First-principles data

* CH3OH* → CH2OH* + H* on Ru(0001) with 1.3 2,3-dimethylbutadiene molecules per nm² preadsorbed, 1.59 nm² cell, dmbd: 2,3-dimethylbutadiene: rev-vdW-DF2 (remark: this method missed its lab check on clean surfaces' barriers; any barrier to entering the layer is left out) E_TS relative to the gas-phase reactant 0.05 eV
* the reaction MoCp(CO)2(NO)* → Mo(CO)2(NO)* + (Cp)* on Mo(110) precovered with 6.8 O per nm², 1.75 nm² cell: RPBE//rev-vdW-DF2 (remark: DFT didn't follow the whole path; the saddle is mainly another motion than the bond's breaking) E_TS relative to the gas-phase reactant 1.10 eV
* the reaction Ir(EtCp)(chd)* → Ir(cyclo[CH2CHCHCHCHCH])(EtCp)* + H* on Ir(211) precovered with 7.7 NH per nm², 1.82 nm² cell, chd: 1,3-cyclohexadiene: r2SCAN+rVV10//rev-vdW-DF2 (remark: the same calculation in rev-vdW-DF2 missed its lab check on clean surfaces' barriers) E_TS relative to the gas-phase reactant -1.94 eV